- ScTiP (P4/nmm): HSEsol mean density of states in a window of roughly ±0.2 eV centred on EF 0.665 states/eV per atom